Computed values

Calculations on AgSr2GeSi2 (Fmmm, #69) with DFT-r2SCAN yield an Ag-site Vzz of 14.3 ×10²¹ V/m², a quadrupole asymmetry parameter for silver of 0.33, a Ge-site Vzz of 4.81 ×10²¹ V/m², a quadrupole asymmetry parameter for germanium of 0.54, a modulus of the germanium nuclear quadrupole coupling e²Qq/h of 22.8 MHz and a maximum germanium nuclear quadrupole resonance (NQR) frequency of 3.71 MHz.

With DFT-r2SCAN, we obtain for Th2CuAcN4 (Cmcm, #63) a Th-site Vzz of 22.0 ×10²¹ V/m², a quadrupole asymmetry parameter for thorium of 0.18, a modulus of the thorium nuclear quadrupole coupling e²Qq/h of 1651 MHz and a maximum thorium nuclear quadrupole resonance (NQR) frequency of 492 MHz.